First-principles data

r2SCAN predicts that Zr2VB4 (Immm) has a lattice constant a of 3.122 Å, a lattice constant b of 3.353 Å, a lattice constant c of 14.76 Å, a density of 5.946 g/cm³, a mean distance to the nearest neighbour of 2.039 Å and a shortest distance from B to its first shell of neighbours of 1.726 Å.
r2SCAN predicts that In4Al3PAs6 (R3m, rhombohedral) has a lattice constant a of 4.162 Å, a lattice constant c of 71.65 Å, a density of 4.731 g/cm³ and a mean distance to the nearest neighbour of 2.510 Å.
r2SCAN predicts that MoSi (Cmcm, orthorhombic) has a lattice constant a of 3.068 Å, a lattice constant b of 8.894 Å, a lattice constant c of 4.114 Å, a density of 7.338 g/cm³ and a mean distance to the nearest neighbour of 2.453 Å.
r2SCAN gives CsCdTlCl6 (P312, trigonal) (+1.5% biaxial strain in the (0001) plane) a lattice constant a of 6.907 Å, a lattice constant c of 7.682 Å, a density of 3.466 g/cm³, a mean distance to the nearest neighbour of 2.722 Å, a shortest distance from Cs to its first shell of neighbours of 3.502 Å and a longest distance from Cs to its first shell of neighbours of 3.502 Å.
r2SCAN predicts that AlB2N3 (Cmc21, orthorhombic) (+2% biaxial strain in the (001) plane) has a lattice constant a of 2.778 Å, a lattice constant b of 14.90 Å, a lattice constant c of 4.314 Å, a density of 3.371 g/cm³, a mean distance to the nearest neighbour of 1.624 Å and a shortest distance from B to its first shell of neighbours of 1.573 Å.
PBEsol predicts that Nb2Ta (C2/m, monoclinic) has a lattice constant a of 4.632 Å, a lattice constant b of 4.623 Å, a lattice constant c of 5.446 Å, a density of 11.56 g/cm³, a mean distance to the nearest neighbour of 2.823 Å and a mean distance from Ta to its 8 nearest neighbours of 2.844 Å.
r2SCAN gives AlBN2 (Pmc21) (-1.2% biaxial strain in the (100) plane) a lattice constant a of 2.842 Å, a lattice constant b of 4.943 Å, a lattice constant c of 4.500 Å, a density of 3.458 g/cm³, a mean distance to the nearest neighbour of 1.649 Å and a shortest distance from B to its first shell of neighbours of 1.543 Å.
r2SCAN predicts that ScInAlN3 (P3m1, trigonal) (-1.5% uniaxial strain along [1-100]) has a lattice constant a of 3.098 Å, a lattice constant c of 7.662 Å, a density of 5.905 g/cm³, a mean distance to the nearest neighbour of 2.148 Å, a shortest distance from Al to its first shell of neighbours of 2.074 Å and a longest distance from Al to its first shell of neighbours of 2.145 Å.
r2SCAN gives Mg9InGa2 (P4/mmm, tetragonal) a lattice constant a of 4.344 Å, a lattice constant c of 13.15 Å, a density of 3.167 g/cm³ and a mean distance to the nearest neighbour of 3.045 Å.
r2SCAN gives Mg2LaZn2 (I4/mmm) (-2% biaxial strain in the (110) plane) a lattice constant a of 4.363 Å, a lattice constant c of 11.78 Å, a density of 4.717 g/cm³, a mean distance to the nearest neighbour of 2.749 Å, a shortest distance from Mg to its first shell of neighbours of 2.774 Å and a longest distance from Mg to its first shell of neighbours of 3.140 Å.
r2SCAN gives half-Heusler NbIrGe (+3% uniaxial strain along [111]) a lattice constant a of 6.015 Å, a density of 10.93 g/cm³, a mean distance to the nearest neighbour of 2.591 Å, a shortest distance from Ge to its first shell of neighbours of 2.591 Å, a longest distance from Ge to its first shell of neighbours of 2.644 Å and a mean transverse strain of -0.836 %.
PBEsol predicts that GdIr2Ga2 (I4/mmm) (+1% uniaxial strain along [001]) has a lattice constant a of 4.180 Å, a lattice constant c of 10.07 Å, a density of 12.85 g/cm³, a mean distance to the nearest neighbour of 2.603 Å, a shortest distance from Ir to its first shell of neighbours of 2.452 Å and a longest distance from Ir to its first shell of neighbours of 2.452 Å.